Relaxed structures from a DFT study of the reaction SiH2I2* → SiHI2* + H* on Si-terminated IrSi(011) (axes b < a < c) precovered with 2.5 CH2CHCH2 per nm²

They can include metastable forms and reference structures, such as a clean host or a free molecule. Learned potentials proposed many of the starting structures, and made any amorphous part.

A slab (C12H20Ir48Si48), relaxed in rev-vdW-DF2 with the first 48 atoms held:
128
Lattice="13.176 0 0 -5.5698 11.9409 0 0 0 25" pbc="T T F"
Si 6.923 2.416 6
Si -0.296 2.818 6
Si 2.237 5.401 6
Si 8.194 5.803 6
Si -2.449 8.386 6
Si 3.507 8.788 6
Si 6.04 11.371 6
Si -1.179 11.774 6
Ir 0.398 0.6 6.788
Ir 4.62 2.107 6.788
Ir 8.888 3.585 6.788
Ir -0.066 5.092 6.788
Ir 4.201 6.571 6.788
Ir 8.423 8.078 6.788
Ir -0.485 9.556 6.788
Ir 3.737 11.063 6.788
Ir 6.696 0.194 7.05
Ir 10.963 1.672 7.05
Ir 2.009 3.179 7.05
Ir 6.277 4.657 7.05
Ir -2.677 6.164 7.05
Ir 1.59 7.643 7.05
Ir 5.812 9.15 7.05
Ir -3.096 10.628 7.05
Si 2.703 0.961 7.837
Si 8.66 1.364 7.837
Si 11.193 3.947 7.837
Si 3.973 4.349 7.837
Si 6.506 6.932 7.837
Si -0.713 7.334 7.837
Si 1.82 9.917 7.837
Si 7.777 10.319 7.837
Si 12.434 0.724 8.916
Si 5.215 1.126 8.916
Si 7.747 3.709 8.916
Si 0.528 4.111 8.916
Si 3.061 6.694 8.916
Si 9.018 7.096 8.916
Si -1.625 9.68 8.916
Si 4.331 10.082 8.916
Ir 10.131 0.415 9.704
Ir 1.222 1.894 9.704
Ir 5.444 3.401 9.704
Ir 9.712 4.879 9.704
Ir 0.758 6.386 9.704
Ir 5.025 7.864 9.704
Ir -3.929 9.371 9.704
Ir 0.339 10.849 9.704
Ir 7.513 1.494 9.922
Ir -1.371 2.955 9.885
Ir 2.827 4.479 9.922
Ir 7.119 5.941 9.885
Ir -1.86 7.464 9.922
Ir 2.432 8.926 9.885
Ir 6.63 10.45 9.922
Ir -2.254 11.911 9.885
Si 3.493 2.265 10.699
Si 9.534 2.63 10.68
Si -1.193 5.251 10.699
Si 4.847 5.615 10.68
Si 7.297 8.236 10.699
Si 0.161 8.601 10.68
Si 2.61 11.221 10.699
Si -4.525 11.586 10.68
Si 0.099 2.01 11.905
Si 6.041 2.415 11.885
Si 8.589 4.996 11.905
Si 1.355 5.4 11.886
Si 3.903 7.981 11.905
Si -3.332 8.386 11.886
Si -0.784 10.966 11.905
Si 5.158 11.371 11.885
Ir 10.933 1.744 12.501
Ir 6.247 4.729 12.501
Ir 1.56 7.714 12.501
Ir -3.127 10.7 12.501
Ir 6.767 0.206 12.567
Ir 8.316 2.744 12.642
Ir 2.081 3.192 12.567
Ir 3.63 5.729 12.643
Ir -2.606 6.177 12.566
Ir -1.057 8.715 12.643
Ir 5.884 9.162 12.566
Ir 7.433 11.7 12.643
Ir 4.11 1.228 12.67
Ir -0.576 4.214 12.67
Ir 7.913 7.199 12.67
Ir 3.228 10.185 12.67
Si 9.062 0.53 13.549
Si 4.376 3.515 13.549
Si -0.31 6.501 13.549
Si 8.179 9.486 13.549
Si 1.819 0.891 13.556
Si 10.308 3.876 13.555
Si 5.622 6.861 13.556
Si 0.936 9.846 13.555
C 6.814 0.168 14.81
C 2.13 3.154 14.81
C -2.558 6.139 14.809
C 5.931 9.124 14.81
H 6.099 0.959 15.071
H 1.425 3.954 15.072
H 9.909 6.937 15.07
H 5.221 9.921 15.071
C 1.626 1.771 15.231
C 10.119 4.754 15.232
C 5.434 7.739 15.233
C 0.757 10.72 15.235
C 8.239 0.527 15.266
C 3.559 3.495 15.268
C -1.13 6.487 15.267
C 7.359 9.474 15.267
H 0.551 1.793 15.476
H 9.045 4.774 15.482
H 4.361 7.757 15.485
H -0.313 10.732 15.5
H 8.283 1.533 15.714
H 3.612 4.492 15.737
H -1.081 7.486 15.729
H 7.407 10.475 15.726
H 3.975 2.752 15.966
H -0.713 5.749 15.971
H 7.776 8.739 15.973
H 3.089 11.742 15.981
H 2.176 1.333 16.08
H 10.675 4.317 16.077
H 5.993 7.302 16.076
H 1.327 10.283 16.07
